crystal & symmetry & case & method & remark & result \\
\hline
hafnium silicate (HfSiO4) & I41/amd & Ti_Hf–Al_Si complex, charge -1, Cs symmetry, local vibrational mode: the 2nd highest of 2, in a phonon gap & PBEsol at r2SCAN's lattice & its lab check passed, but had no case like this & harmonic wavenumber ν̃ 768 cm⁻¹ \\
Al-deficient site (V_Al) with added H close to the a-Al2O3/a-InGaZnO4 interface & - & 1.8 Å from interface 1 on the amorphous Al2O3 side & HISS & one site in one model; a metastable level in HSE06; the passivant doesn't stay bonded at the defect; its depth differs with its charge; the same calculation in HSE06 missed its lab check & Fermi level above the amorphous InGaZnO4 VBM at which charge states 0 and -1 have equal formation energy 2.23 eV \\
amorphous In-Zn-O with In:Zn = 2:1 & - & In atom (bonded to 5 O; 3.56 Å from the defect) at an O vacancy (charge +2; the missing O was bonded to 3 In; nearest metals In at 2.0 Å, In at 2.3 Å, Zn at 3.3 Å, In at 3.3 Å and In at 3.6 Å) & r2SCAN & not checked against measurements; a learned potential made the glass; the structure isn't a minimum in HSE06; includes a lasting rearrangement of the glass; without the cell's charged background, about 0.2 eV higher per unit of positive charge; with the core hole its sign may differ & initial-state In 1s core-level binding energy shift relative to the In average in the defect-free film 0.34 eV; initial-state chemical shift of the In 1s XPS binding energy from the same atom's defect-free value 0.14 eV \\
Ruddlesden-Popper Sr4Ti3O10 with 2 Ti replaced by Zr per 2 formula units & - & lowest-energy ordering found, relaxed to zero stress, SG P21/c, in-plane axes of the ideal Ruddlesden-Popper cell labeled a ≤ b & r2SCAN+rVV10 & this method missed its lab check; the Ruddlesden-Popper cell can't hold tilts that may lower it & soft phonon frequency for polarization along a 71 cm⁻¹; soft phonon frequency for polarization along b 71 cm⁻¹; polar soft-mode frequency ωSM along c 188 cm⁻¹; relative contribution of the soft mode to the lattice dielectric constant along a 0.39; soft-mode dielectric strength normalised to the sum over all polar phonons (E ∥ b) 0.39; soft-mode fraction of the ionic dielectric constant along c 0.13 \\